amorphous SiO2 surface model (OH coverage = 4.1 nm⁻²), band of the Hf-Cl stretch of Cl bonded to Hf (mixed with the torsion of OH bonded to Si; 2 modes per cell) at the reacting site after the step O-H* + HfCl4 → O-HfCl3* + HCl, lateral cell size 1.5 nm² / rev-vdW-DF2 (remark: not checked against measurements; one small patch, and a learned potential made the glass; the product may have lower forms; less sure, as it couples to atoms that were held) / infrared intensity (per cell, field normal to the surface) 27 km/mol